Computed values

Crystal	Symmetry	Method	Result
monoclinic V₁₁CrB₈	P2/m	DFT (r2SCAN)	absorption of a small sphere in water (400 to 700 nm) 11 μm²/μm³; absorption of a small sphere in water (700 to 1350 nm) 4.3 μm²/μm³
tetragonal SrRh₄Sb₂	P4₂/mnm	DFT (r2SCAN)	reflectance (450 nm) 53 %; reflectance (550 nm) 60 %; reflectance (633 nm) 64 %; reflectance (650 nm) 64 %
cubic Ra₄Nb₃VO₁₂	Im3̄m	r²SCAN+U	nearest neighbours (Nb–O) 1.98 Å; nearest neighbours (V–O) 2.16 Å; nearest neighbours (Ra–O) 2.93 Å
monoclinic YbYGe₂O₇	C2	DFT (r2SCAN)	electron mass (at 11° from the normal to the ab plane) 26 m_e; electron mass (along b) 43 m_e
monoclinic Pb₂CdNpO₆	P2₁/c	r²SCAN+U	mean Bader charge (Pb) 1.41 e; mean Bader charge (Cd) 1.35 e; mean Bader charge (Np) 2.77 e; mean Bader charge (O) -1.16 e
NaOsBr5	C2/c	r²SCAN+rVV10	magnetic moment 0.00 μB/atom
orthorhombic Sn₃SeS₃	Cmcm	r²SCAN+rVV10	shear modulus 21.2 GPa; Young's modulus 54.8 GPa; Poisson ratio 0.30; density 5.08 g/cm³; hydrostatic bulk modulus 44.2 GPa; universal anisotropy index 2.1
monoclinic C₁₀H₁₆ClCuN₄S₂	C2/c	r²SCAN+rVV10 shifted to the HSE06 gap	onset of direct absorption at 1 per μm 4.34 eV; calculated onset above band gap 0.07 eV; onset of direct absorption at 10 per μm 4.35 eV; direct absorption at 589 nm 0.00 per μm; efficiency of an ideal solar cell 0.5 μm thick by direct absorption 0.0 %